Computed values

MgAg2ZrSe4 (No. 82), under biaxial strain of +3.6% in the (001) plane | rMS-RPBEl | orientationally averaged effective hole mass (harmonic average) 1.138 m0
Pd3SeS3Te2 (No. 156), same cell size and shape as Pt3SeS3Te2 | HSE06+D3(BJ) | calculated band-gap energy 0.00 eV
HfTiRuNi (P4mm) | DFT (PBEsol) | cell parameter a 3.103 Å | c-axis length 6.149 Å | crystallographic density Dx 10.83 g/cm^3 | average distance from each atom to its closest neighbor 2.644 Å
Rb3TcO4 (No. 121), uniaxially strained by +2% along [100], zero transverse strain | r2SCAN meta-GGA | total energy per atom referenced to zero strain 1.504 meV atom⁻¹ | uniaxial tensile stress (negative in compression) 1.357 GPa
VRuFePt (Pmmm) | AM05 (remark: doubtful) | net spin moment 0.47 Bohr magnetons per atom
GeBiGaTe4, nanosheet | r2SCAN meta-GGA | heat of formation -0.14 eV per atom
C18H10Cl2O2S2 (No. 2), P = 3 GPa | r²SCAN+D4 (remark: doubtful) | me* 4.55 m0
TiMo3 (No. 225) | r2SCAN meta-GGA | cell parameter a 6.297 Å | crystallographic density Dx 8.932 g/cm^3 | average distance from each atom to its closest neighbor 2.727 Å
LaBiO4 (No. 15) | HSE06 hybrid DFT | heat of formation -2.03 eV per atom
ScPd2Ga4 (No. 166), uniaxial [11-20] strain of +1% | vdW-DF-C09 | density of electronic states g(E) within roughly 0.2 eV on either side of the Fermi level 0.358 states/eV per atom
LaTlInAsSe4 (No. 10) | SCAN | density of electronic states g(E) within roughly 0.2 eV on either side of the Fermi level 0.041 states/eV per atom
Sc5PdGa4 (No. 123) | HSE12+SOC | density of electronic states g(E) within roughly 0.2 eV on either side of the Fermi level 0.270 states/eV per atom
MnIrO4 (No. 4) | optB88-vdW | net spin moment 0.36 Bohr magnetons per atom
Mg2LaNbO6 (No. 12) | DFT (PBEsol) | heat of formation -2.81 eV per atom
Ti3Co4Cu (No. 166) | HSE06 hybrid DFT | calculated band-gap energy 0.00 eV
V7Ga2O6 (No. 12) | PBEsol+DMFT | calculated band-gap energy 0.00 eV
hexagonal Ni3In, P = 16 GPa | DFT (PBEsol) | density of electronic states g(E) within roughly 0.2 eV on either side of the Fermi level 1.127 states/eV per atom | spin polarization ratio near the Fermi energy -30.27 % | largest atomic spin magnetic moment 0.141 Bohr magnetons
Ti5Mo4Ni (No. 123) | SOGGA | mean atomic volume 14.8 Å3/atom
CdBe3S3Te (No. 160) | r2SCAN meta-GGA | mean atomic volume 19.0 Å3/atom
Ca3MgC4N8 (No. 166) | r2SCAN meta-GGA | me* 0.59 m0
Sc4SnGeSe2 (No. 10) | WC | reflectance at 589 nm 46.06 % | index of refraction at 589 nm 2.925 | k at 589 nm 2.507 | index of refraction at 193 nm 1.473 | k at 193 nm 1.771
MgAu5Ag2 (No. 139), (100)-plane biaxial strain: +1.5%, cell clamped out of plane | DFT (PBEsol) | density of electronic states g(E) within roughly 0.2 eV on either side of the Fermi level 0.288 states/eV per atom | total energy per atom referenced to zero strain 6.488 meV atom⁻¹ | mean in-plane stress σ∥ (positive = tensile) 4.031 GPa
chalcostibite CuSbS2 (Pnma) | HSE06 hybrid DFT | me* 0.37 m0
Au2TaSe (No. 166) | HISS | mean atomic volume 20.1 Å3/atom